Calculated properties

Ga7AlN5P3 (space group Pm) / HSE / calculated gap between filled and empty levels: 0.091 eV
HgGa4Sb4Te (space group R3m), As substituting for Sb (site 3 of 4), 1 in 16 / r²SCAN / calculated gap between filled and empty levels: 0.023 eV
SnPtS4 (space group P3m1), neutral S(Pt), simulation box of 24 atoms / LDA / calculated gap between filled and empty levels: 0.078 eV
HfPtSi (space group Pnma), Bi(Si), substitution level 1/8 / r2SCAN+D3(BJ)-ATM / calculated gap between filled and empty levels: 0.000 eV